Relaxed structures from a DFT study of Ag at the Σ3 (112)[1-10] symmetric tilt grain boundary in bcc W

They can include metastable forms and reference structures, such as a clean host or a free molecule. Learned potentials proposed many of the starting structures, and made any amorphous part.

A periodic cell (1 Ag and 119 W atoms), relaxed in r2SCAN with the first 18 atoms held:
120
Lattice="8.9633 0 0 4.4816 8.2333 0 0 0 26.0521" pbc="T T T"
W 4.482 0.479 0
W 8.963 0.479 0
W 4.482 3.223 0
W 8.963 3.223 0
W 4.482 5.967 0
W 8.963 5.967 0
W 2.241 2.288 1.37
W 6.722 2.288 1.37
W 6.722 5.033 1.37
W 11.204 5.033 1.37
W 6.722 7.777 1.37
W 11.204 7.777 1.37
W 2.241 2.288 24.682
W 6.722 2.288 24.682
W 6.722 5.033 24.682
W 11.204 5.033 24.682
W 6.722 7.777 24.682
W 11.204 7.777 24.682
W 4.481 1.384 2.632
W 8.963 1.384 2.633
W 4.482 4.13 2.633
W 8.962 4.13 2.633
W 4.48 6.873 2.631
W 8.963 6.872 2.631
W 2.239 0.457 3.932
W 6.721 0.458 3.929
W 2.241 3.204 3.93
W 6.721 3.201 3.93
W 6.721 5.947 3.929
W 11.203 5.947 3.933
W 4.48 2.296 5.217
W 8.962 2.296 5.218
W 4.483 5.04 5.217
W 8.96 5.04 5.217
W 4.48 7.785 5.219
W 8.962 7.785 5.218
W 2.24 1.39 6.51
W 6.721 1.385 6.515
W 6.721 4.132 6.514
W 11.203 4.124 6.523
W 6.721 6.872 6.51
W 11.203 6.871 6.513
W 4.482 0.476 7.806
W 8.961 0.476 7.807
W 4.476 3.226 7.808
W 8.968 3.227 7.807
W 4.476 5.963 7.808
W 8.968 5.963 7.807
W 2.24 2.286 9.126
W 6.721 2.317 9.084
W 6.721 5.052 9.102
W 11.203 5.068 9.106
W 6.722 7.784 9.057
W 11.203 7.795 9.098
W 4.505 1.399 10.384
W 8.937 1.399 10.384
W 4.478 4.133 10.39
W 8.965 4.133 10.389
W 4.509 6.885 10.411
W 8.934 6.886 10.412
W 6.722 0.48 11.64
Ag 2.239 0.497 11.673
W 6.722 3.222 11.668
W 2.24 3.277 11.655
W 6.721 5.921 11.668
W 11.203 5.985 11.669
W 4.467 2.261 13.001
W 8.975 2.261 13.003
W 4.479 5.001 13.04
W 8.963 5.001 13.039
W 4.455 7.718 13.058
W 8.988 7.718 13.059
W 2.241 0.435 14.38
W 6.721 0.428 14.387
W 2.24 3.182 14.397
W 6.722 3.168 14.39
W 6.721 5.926 14.402
W 11.203 5.914 14.406
W 4.475 1.346 15.662
W 8.968 1.346 15.662
W 4.482 4.087 15.663
W 8.962 4.087 15.663
W 4.479 6.834 15.656
W 8.964 6.834 15.656
W 2.24 2.271 16.951
W 6.722 2.269 16.952
W 6.722 5.015 16.957
W 11.204 5.017 16.96
W 6.722 7.758 16.95
W 11.203 7.765 16.954
W 4.481 0.444 18.242
W 8.963 0.444 18.242
W 4.482 3.188 18.245
W 8.963 3.188 18.245
W 4.481 5.933 18.244
W 8.963 5.933 18.244
W 2.24 1.357 19.538
W 6.722 1.359 19.537
W 2.24 4.102 19.539
W 6.722 4.102 19.539
W 6.721 6.848 19.539
W 11.203 6.848 19.54
W 4.48 2.274 20.836
W 8.961 2.273 20.836
W 4.481 5.018 20.836
W 8.961 5.019 20.836
W 4.48 7.763 20.836
W 8.962 7.763 20.836
W 2.24 0.444 22.122
W 6.721 0.443 22.124
W 2.239 3.188 22.123
W 6.721 3.188 22.123
W 6.721 5.932 22.121
W 11.203 5.932 22.122
W 4.481 1.376 23.42
W 8.963 1.376 23.42
W 4.481 4.121 23.421
W 8.962 4.12 23.421
W 4.481 6.865 23.42
W 8.962 6.865 23.42

A periodic cell (1 Ag and 119 W atoms), relaxed in r2SCAN with the first 18 atoms held:
120
Lattice="8.9633 0 0 4.4816 8.2333 0 0 0 26.0521" pbc="T T T"
W 4.482 0.479 0
W 8.963 0.479 0
W 4.482 3.223 0
W 8.963 3.223 0
W 4.482 5.967 0
W 8.963 5.967 0
W 2.241 2.288 1.37
W 6.722 2.288 1.37
W 6.722 5.033 1.37
W 11.204 5.033 1.37
W 6.722 7.777 1.37
W 11.204 7.777 1.37
W 2.241 2.288 24.682
W 6.722 2.288 24.682
W 6.722 5.033 24.682
W 11.204 5.033 24.682
W 6.722 7.777 24.682
W 11.204 7.777 24.682
W 4.482 1.378 2.631
W 8.964 1.379 2.632
W 4.482 4.123 2.631
W 8.964 4.124 2.632
W 4.482 6.867 2.632
W 8.963 6.867 2.632
W 2.242 0.448 3.927
W 6.722 0.448 3.927
W 2.241 3.193 3.929
W 6.723 3.193 3.929
W 6.722 5.939 3.929
W 11.205 5.939 3.929
W 4.482 2.28 5.216
W 8.963 2.28 5.216
W 4.482 5.023 5.216
W 8.964 5.027 5.216
W 4.482 7.771 5.217
W 8.964 7.771 5.218
W 2.243 1.371 6.514
W 6.723 1.371 6.514
W 2.242 4.115 6.51
W 6.723 4.115 6.511
W 6.722 6.856 6.511
W 11.207 6.856 6.511
W 8.965 0.45 7.797
W 4.484 0.451 7.806
W 4.484 3.198 7.809
W 8.966 3.204 7.805
W 4.483 5.943 7.809
W 8.966 5.942 7.817
W 2.244 2.285 9.089
W 6.723 2.285 9.089
W 6.729 5.034 9.092
W 11.203 5.034 9.093
W 6.725 7.777 9.097
W 11.206 7.778 9.098
W 4.483 1.354 10.393
W 8.966 1.361 10.352
W 4.484 4.098 10.385
W 8.965 4.087 10.402
W 4.484 6.842 10.396
W 8.966 6.856 10.402
W 6.729 5.932 11.649
W 11.203 5.932 11.649
W 2.226 0.454 11.672
W 6.743 0.456 11.672
W 2.257 3.207 11.657
W 6.712 3.205 11.656
W 4.484 2.249 13.025
Ag 8.966 2.155 13.026
W 4.483 4.991 13.024
W 8.966 5.033 13.025
W 4.481 7.624 13.025
W 8.965 7.755 13.025
W 2.225 0.468 14.379
W 6.743 0.468 14.38
W 2.257 3.221 14.392
W 6.711 3.22 14.393
W 6.729 5.946 14.403
W 11.202 5.945 14.404
W 4.483 1.363 15.657
W 8.965 1.371 15.699
W 4.484 4.107 15.666
W 8.965 4.097 15.651
W 4.484 6.851 15.654
W 8.965 6.865 15.651
W 2.244 2.294 16.963
W 6.723 2.293 16.962
W 6.728 5.042 16.959
W 11.203 5.042 16.959
W 6.725 7.785 16.954
W 11.206 7.785 16.954
W 4.484 0.458 18.245
W 4.484 3.204 18.242
W 8.965 3.211 18.246
W 4.484 5.95 18.243
W 8.966 5.949 18.235
W 8.965 0.456 18.254
W 2.243 1.376 19.538
W 6.723 1.376 19.538
W 6.723 4.121 19.541
W 11.205 4.121 19.541
W 6.721 6.862 19.54
W 11.207 6.862 19.541
W 4.482 2.285 20.836
W 8.963 2.285 20.836
W 4.482 5.028 20.836
W 8.963 5.031 20.836
W 4.482 7.775 20.834
W 8.963 7.776 20.834
W 2.241 0.451 22.124
W 6.722 0.451 22.124
W 2.241 3.196 22.122
W 6.722 3.196 22.122
W 6.721 5.943 22.122
W 11.205 5.943 22.122
W 4.482 1.38 23.421
W 8.963 1.381 23.419
W 4.482 4.125 23.42
W 8.963 4.127 23.419
W 4.481 6.869 23.42
W 8.963 6.869 23.421

A periodic cell (1 Ag and 119 W atoms), relaxed in r2SCAN with the first 18 atoms held:
120
Lattice="8.9633 0 0 4.4816 8.2333 0 0 0 26.0521" pbc="T T T"
W 4.482 0.479 0
W 8.963 0.479 0
W 4.482 3.223 0
W 8.963 3.223 0
W 4.482 5.967 0
W 8.963 5.967 0
W 2.241 2.288 1.37
W 6.722 2.288 1.37
W 6.722 5.033 1.37
W 11.204 5.033 1.37
W 6.722 7.777 1.37
W 11.204 7.777 1.37
W 2.241 2.288 24.682
W 6.722 2.288 24.682
W 6.722 5.033 24.682
W 11.204 5.033 24.682
W 6.722 7.777 24.682
W 11.204 7.777 24.682
W 4.482 1.379 2.632
W 8.963 1.378 2.632
W 4.482 4.121 2.631
W 8.964 4.125 2.632
W 4.481 6.867 2.632
W 8.964 6.869 2.634
W 2.241 0.45 3.93
W 6.722 0.451 3.93
W 2.241 3.196 3.928
W 6.723 3.196 3.928
W 6.72 5.939 3.928
W 11.208 5.939 3.928
W 4.482 2.281 5.217
W 8.964 2.283 5.212
W 4.482 5.027 5.217
W 8.964 5.02 5.222
W 4.483 7.768 5.213
W 8.964 7.768 5.216
W 2.244 1.369 6.508
W 6.722 1.368 6.508
W 6.728 4.118 6.509
W 11.202 4.117 6.51
W 6.728 6.854 6.51
W 11.201 6.854 6.51
W 4.484 0.447 7.806
W 8.965 0.441 7.774
W 4.484 3.204 7.799
W 8.966 3.184 7.825
W 4.484 5.939 7.811
W 8.966 5.958 7.815
W 2.279 2.296 9.077
W 6.69 2.296 9.077
W 6.729 5.032 9.091
W 11.202 5.031 9.091
W 6.703 7.789 9.111
W 11.228 7.789 9.112
W 4.484 1.348 10.393
Ag 8.965 1.377 10.411
W 4.484 4.088 10.404
W 8.965 4.147 10.383
W 4.484 6.801 10.398
W 8.965 6.853 10.398
W 2.22 3.164 11.636
W 6.748 3.162 11.636
W 2.268 0.419 11.693
W 6.7 0.419 11.694
W 6.724 5.929 11.662
W 11.208 5.929 11.662
W 4.484 2.265 13.026
W 4.483 4.993 13.023
W 8.965 5.013 13.028
W 4.484 7.742 13.022
W 8.964 7.741 13.042
W 8.965 2.283 13.061
W 2.247 0.463 14.405
W 6.72 0.463 14.405
W 2.238 3.209 14.388
W 6.729 3.21 14.389
W 6.725 5.95 14.401
W 11.206 5.95 14.4
W 4.484 1.372 15.659
W 8.965 1.365 15.658
W 4.483 4.111 15.661
W 8.965 4.115 15.667
W 4.483 6.859 15.658
W 8.965 6.856 15.669
W 2.243 2.298 16.957
W 6.724 2.298 16.957
W 6.722 5.041 16.955
W 11.208 5.041 16.954
W 6.724 7.787 16.958
W 11.207 7.787 16.958
W 4.483 0.464 18.245
W 8.965 0.463 18.246
W 4.484 3.208 18.245
W 8.965 3.207 18.243
W 4.484 5.952 18.244
W 8.965 5.953 18.248
W 2.241 1.376 19.541
W 6.724 1.376 19.541
W 2.243 4.12 19.541
W 6.723 4.12 19.541
W 6.723 6.864 19.54
W 11.205 6.864 19.54
W 4.481 2.287 20.836
W 8.963 2.288 20.836
W 4.481 5.032 20.836
W 8.963 5.031 20.837
W 4.481 7.775 20.837
W 8.963 7.776 20.837
W 2.24 0.453 22.123
W 6.722 0.453 22.122
W 2.241 3.197 22.124
W 6.722 3.197 22.124
W 6.723 5.941 22.124
W 11.204 5.942 22.124
W 4.481 1.381 23.421
W 8.963 1.381 23.421
W 4.482 4.125 23.42
W 8.963 4.125 23.421
W 4.481 6.87 23.421
W 8.963 6.87 23.421

A slab (1 Ag and 120 W atoms), relaxed in r2SCAN with the first 18 atoms held:
121
Lattice="8.9633 0 0 4.4816 8.2333 0 0 0 37.33" pbc="T T F"
W 2.239 2.252 17.942
W 6.721 2.252 17.942
W 6.721 4.997 17.942
W 11.203 4.997 17.942
W 6.721 7.741 17.942
W 11.203 7.741 17.942
W 4.48 0.487 19.323
W 8.961 0.487 19.323
W 4.48 3.231 19.323
W 8.962 3.231 19.323
W 4.48 5.976 19.323
W 8.962 5.976 19.323
W 2.239 2.33 20.679
W 6.721 2.33 20.679
W 6.721 5.074 20.679
W 11.203 5.074 20.679
W 6.721 7.819 20.679
W 11.203 7.819 20.679
W 4.489 2.188 6.503
W 8.971 2.188 6.503
W 4.489 4.932 6.503
W 8.971 4.932 6.503
W 4.489 7.677 6.503
W 8.971 7.677 6.503
W 2.247 0.42 7.601
W 6.729 0.42 7.601
W 2.247 3.164 7.601
W 6.729 3.164 7.601
W 6.729 5.909 7.601
W 11.21 5.909 7.601
W 4.487 1.376 8.912
W 8.969 1.376 8.912
W 4.487 4.121 8.912
W 8.969 4.121 8.912
W 4.487 6.865 8.912
W 8.969 6.865 8.912
W 2.244 2.276 10.196
W 6.726 2.276 10.196
W 6.726 5.02 10.196
W 11.208 5.02 10.196
W 6.726 7.765 10.196
W 11.208 7.765 10.196
W 4.485 0.435 11.521
W 8.966 0.435 11.52
W 4.485 3.179 11.521
W 8.966 3.179 11.521
W 4.485 5.924 11.521
W 8.966 5.924 11.521
W 2.243 1.341 12.796
W 6.724 1.341 12.796
W 2.243 4.085 12.796
W 6.724 4.085 12.796
W 6.724 6.829 12.796
W 11.206 6.829 12.796
W 4.482 2.265 14.095
W 8.964 2.265 14.095
W 4.482 5.009 14.095
W 8.964 5.009 14.095
W 4.482 7.754 14.095
W 8.964 7.754 14.095
W 2.241 0.426 15.376
W 6.723 0.426 15.376
W 2.241 3.17 15.376
W 6.723 3.17 15.376
W 6.723 5.915 15.376
W 11.204 5.915 15.376
W 4.481 1.354 16.684
W 8.963 1.354 16.684
W 4.481 4.098 16.684
W 8.963 4.098 16.684
W 4.481 6.843 16.684
W 8.963 6.843 16.684
W 4.481 1.416 21.955
W 8.962 1.416 21.955
W 4.481 4.16 21.955
W 8.962 4.16 21.955
W 4.481 6.904 21.954
W 8.963 6.905 21.954
W 2.24 0.494 23.249
W 6.721 0.494 23.249
W 2.239 3.24 23.249
W 6.721 3.24 23.25
W 6.721 5.983 23.249
W 11.202 5.984 23.249
W 4.48 2.316 24.536
W 8.962 2.317 24.536
W 4.48 5.059 24.537
W 8.962 5.062 24.538
W 4.48 7.805 24.535
W 8.962 7.806 24.538
W 2.24 1.412 25.815
W 6.721 1.412 25.815
W 6.722 4.155 25.817
W 11.203 4.156 25.817
W 6.724 6.899 25.817
W 11.201 6.899 25.817
W 4.481 0.504 27.142
W 8.963 0.498 27.121
W 4.481 3.249 27.14
W 8.962 3.252 27.138
W 4.481 5.994 27.135
W 8.963 5.992 27.144
W 2.241 2.351 28.424
W 6.721 2.35 28.424
W 6.725 5.097 28.423
W 11.2 5.097 28.423
W 6.727 7.838 28.419
W 11.198 7.839 28.419
W 8.963 1.383 29.702
W 4.482 4.143 29.735
W 4.481 6.878 29.721
W 8.963 6.895 29.741
W 4.481 1.393 29.752
W 8.963 4.147 29.755
W 2.253 3.17 30.841
W 6.71 3.169 30.841
W 6.712 5.916 30.831
W 11.214 5.916 30.832
W 2.221 0.434 30.852
W 6.743 0.433 30.851
Ag 8.965 2.065 32.335

A slab (1 Ag and 119 W atoms), relaxed in r2SCAN with the first 18 atoms held:
120
Lattice="8.9633 0 0 4.4816 8.2333 0 0 0 37.33" pbc="T T F"
W 2.239 2.252 17.942
W 6.721 2.252 17.942
W 6.721 4.997 17.942
W 11.203 4.997 17.942
W 6.721 7.741 17.942
W 11.203 7.741 17.942
W 4.48 0.487 19.323
W 8.961 0.487 19.323
W 4.48 3.231 19.323
W 8.962 3.231 19.323
W 4.48 5.976 19.323
W 8.962 5.976 19.323
W 2.239 2.33 20.679
W 6.721 2.33 20.679
W 6.721 5.074 20.679
W 11.203 5.074 20.679
W 6.721 7.819 20.679
W 11.203 7.819 20.679
W 4.489 2.188 6.503
W 8.971 2.188 6.503
W 4.489 4.932 6.503
W 8.971 4.932 6.503
W 4.489 7.676 6.503
W 8.971 7.676 6.503
W 2.247 0.42 7.601
W 6.729 0.42 7.601
W 2.247 3.164 7.601
W 6.729 3.164 7.601
W 6.729 5.908 7.601
W 11.211 5.909 7.601
W 4.487 1.376 8.912
W 8.969 1.376 8.912
W 4.487 4.12 8.912
W 8.969 4.12 8.912
W 4.487 6.865 8.912
W 8.969 6.865 8.912
W 2.244 2.276 10.196
W 6.726 2.276 10.196
W 6.726 5.02 10.196
W 11.208 5.02 10.196
W 6.726 7.764 10.196
W 11.208 7.764 10.196
W 4.485 0.435 11.521
W 8.966 0.435 11.521
W 4.485 3.179 11.521
W 8.966 3.179 11.521
W 4.485 5.924 11.521
W 8.966 5.924 11.521
W 2.243 1.34 12.796
W 6.724 1.34 12.796
W 2.243 4.085 12.796
W 6.724 4.085 12.796
W 6.724 6.829 12.796
W 11.206 6.829 12.796
W 4.482 2.265 14.096
W 8.964 2.264 14.096
W 4.483 5.009 14.096
W 8.964 5.009 14.096
W 4.483 7.753 14.095
W 8.964 7.753 14.095
W 2.241 0.425 15.376
W 6.723 0.426 15.376
W 2.241 3.17 15.376
W 6.723 3.17 15.376
W 6.723 5.914 15.376
W 11.204 5.914 15.376
W 4.481 1.354 16.684
W 8.963 1.354 16.684
W 4.481 4.098 16.684
W 8.963 4.098 16.684
W 4.481 6.843 16.684
W 8.963 6.843 16.684
W 4.48 1.416 21.953
W 8.963 1.416 21.954
W 4.481 4.162 21.954
W 8.962 4.162 21.954
W 4.48 6.905 21.953
W 8.963 6.905 21.953
W 6.722 0.494 23.248
W 2.24 3.24 23.249
W 6.721 3.236 23.248
W 6.721 5.984 23.247
W 2.239 0.489 23.252
W 11.203 5.985 23.25
W 4.479 2.317 24.531
W 8.964 2.318 24.531
W 4.485 5.064 24.533
W 8.958 5.064 24.534
W 4.483 7.807 24.54
W 8.961 7.807 24.539
W 2.241 1.413 25.812
W 6.722 1.401 25.815
W 6.722 4.152 25.813
W 11.204 4.153 25.818
W 6.722 6.899 25.838
W 11.204 6.898 25.813
W 4.472 0.507 27.142
W 8.972 0.507 27.141
W 4.476 3.253 27.129
W 8.97 3.253 27.129
W 4.48 5.998 27.136
W 8.965 5.999 27.136
W 2.241 2.336 28.427
W 6.723 2.332 28.401
W 6.724 5.072 28.423
W 11.204 5.114 28.422
W 6.723 7.845 28.423
W 11.204 7.832 28.429
W 4.498 1.436 29.734
W 8.951 1.435 29.733
W 4.464 4.138 29.712
W 8.983 4.138 29.713
W 4.515 6.885 29.736
W 8.93 6.885 29.738
W 6.725 0.404 30.831
W 6.724 3.101 30.814
W 2.245 3.189 30.801
W 6.722 5.762 30.812
W 11.205 5.942 30.812
Ag 2.243 0.322 31.139
